DFT-r2SCAN gives W₂Ir₉Pt [P4/mmm] a formation energy of -0.23 eV per atom.

DFT-HSE06 gives AuAsTe [P-1] a computed band gap of 0.00 eV.

r²SCAN+rVV10 predicts that Co2PdTa4S12 [C2/m] has a states at the Fermi level of 0.030 per eV per atom.

DFT-r2SCAN gives SrCaCu₂Ga₂ [P3̄m1] a unscreened plasma energy of free electrons of 5.43 eV, a least unscreened plasma energy over polarisations of 3.87 eV, a lowest plasmon of 3.36 eV, a width of clear window above plasmon of 0.00 eV, a plasmonic quality −ε1/ε2 at 633 nm of 1.6 and a sunlight absorbed by an opaque piece of 29 %.

DFT-r2SCAN predicts that Ti₂Ni₂Pd [P4/mbm] has a bulk modulus of 181 GPa.

DFT-r2SCAN predicts that BaAu₄Ga [C2/m] has a reflectance (450 nm) of 58 %, a reflectance (550 nm) of 66 %, a reflectance (633 nm) of 67 % and a reflectance (650 nm) of 67 %.

DFT-r2SCAN gives the 193Ir Mössbauer spectrum of RaIrF₆ [R3̄] an isomer shift against Ir metal (Ir) of -1.64 mm/s.

DFT-HSE06 gives VF₃ [P2₁/c] a computed least direct gap of 3.13 eV.

r²SCAN+U shifted to the HSE06 gap predicts that Rb3Zn2NiF9 [P-3m1] has a refractive index at long wavelengths of 1.53, an electronic permittivity of 2.33, a refractive index at 589 nm of 1.53, a birefringence at long wavelengths of 0.000, a birefringence at 589 nm of 0.001 and a Abbe number of 87.

DFT-r2SCAN gives Y₂CoCdC [P4/mmm] a formation energy of -0.36 eV per atom.

r²SCAN+U gives InTiF₄ [C2/c] a mean Bader charge (In) of 0.94 e, a mean Bader charge (Ti) of 2.22 e and a mean Bader charge (F) of -0.79 e.

DFT-r2SCAN gives Mn₂Rh₄GaGe [R3̄m] a unscreened plasma energy of free electrons of 4.12 eV, a lowest plasmon of 19.15 eV, a sunlight absorbed by an opaque piece of 48 %, a daylight through a 10 nm film of 26 %, a width of hyperbolic range of 0.00 eV and a mean interband ε2 from 800 to 2500 nm of 24.

DFT-HSE06 predicts that YFe₂CmO₆ [Pmc2₁] has a computed least direct gap of 3.65 eV and a computed band gap with spin-orbit coupling of 3.18 eV.

DFT-r2SCAN gives V4Pd5Pt4 [I4/m] a nearest neighbours (V–Pt) of 2.65 Å, a nearest neighbours (V–Pd) of 2.66 Å and a nearest neighbours (Pd–Pd) of 2.71 Å.

r²SCAN+rVV10 gives Sr₂IrC [Immm] an electrons per atom (filled shells, Ir 5d) of 8.0, a band centre from the Fermi level (filled shells, Ir 5d) of -2.63 eV, an electrons per atom (filled shells, C 2p) of 3.6 and a band centre from the Fermi level (filled shells, C 2p) of -3.34 eV.

DFT-r2SCAN predicts that PuTaO₆ [C2/m] has a hole mass (along b) of 1.9 m_e, a hole mass (at 14° from [10−1]) of 2.4 m_e and a hole mass (at 21° from the normal to the bc plane) of 17 m_e.